GeSnSi2O8 (P3) / PBE (remark: doubtful: the cell and its end members may not have kept one structure) / energy of mixing ΔE_mix (reference states: GeSi₃O₈ and GeSn₃O₈, both in space group P3) 3.648 meV/atom